Co₈Ta₂TiW (P4̄m2, tetragonal), under 8 GPa
functional: LAK
remark: doubtful
magnetic moment: 1.08 μB/atom